Computed values

| Compound | Case | Method | Remark | Result |
|---|---|---|---|---|
| EtI adsorbed on bare Cu(111) | coverage 1.14 per nm², intact | r²SCAN+rVV10 | - | Q_Bader(adsorbate), net 0.09 e; work function change upon adsorption -1.19 eV |
| cleavage of the Si–O bond by aqueous HF2⁻ in the Si(OSiH3)F2-OSiH3 cluster model of SiO2 | 3 further explicit waters, etchant at 1 mol/L, associative path | ωB97M-V/C-PCM//B3LYP-D4 | this method missed its lab check | activation free energy at 25 °C (largest rise from the reactants or any earlier minimum) 35.3 kJ mol⁻¹; base-10 logarithm of the per-bond Eyring rate in s⁻¹ at 25 °C and an etchant concentration of 1 mol L⁻¹ 6.6 |
| SiCl3N(C(CH3)(NCH(CH3)2))(CH(CH3)2)* → SiCl2N(C(CH3)(NCH(CH3)2))(CH(CH3)2)* + Cl* on Si-terminated NiSi2(111) | - | rev-vdW-DF2 | this method missed its lab check; a lower, chelated state may have been missed; the saddle is mainly another motion than the bond's breaking | activation energy from the adsorbed reactant 0.67 eV |
| gas-phase electron-impact dissociative ionization e + TiF3(NH3) → TiF2(NH3)⁺ + F + 2e | - | PBE0-D3(BJ)//ωB97X-D3(BJ) | not checked against measurements | thermochemical threshold Eth(0 K) 12.42 eV |